Computed values

| crystal | space group | case | functional | result |
|---|---|---|---|---|
| wurtzite GaN | P6_3mc | (Zn_Ga + Mn_Ga) complex, charge -1, spin 2, about Cs symmetry, nucleus: Ga with 4 N at 1.91 to 1.96 Å, 3.17 Å from the atom with the most spin, mean of 2 alike | HSE06 | ⁶⁹Ga quadrupolar coupling constant C_Q -7.85 MHz; electric field gradient asymmetry parameter 0.43; site spin magnetisation (Voronoi-cell integration) 0.013 electrons; s contribution to the site's PAW-sphere spin magnetisation 0.005 electrons; PAW-sphere p spin population of the atom 0.010 electrons |
| monoclinic Ga2O3 | - | (Ti_Ga + Si_Ga) complex, charge +1, spin 1/2, on the Ga site with 4 O at a mean 1.84 Å and the Ga site with 6 O at a mean 2.00 Å, about Cs symmetry, nucleus: Ga with 4 O at 1.83 to 1.87 Å, 3.46 Å from the atom with the most spin, mean of 2 alike | r2SCAN on HSE06 geometries | ⁶⁹Ga quadrupolar coupling constant C_Q 13.9 MHz; site spin magnetisation (Voronoi-cell integration) 0.000 electrons |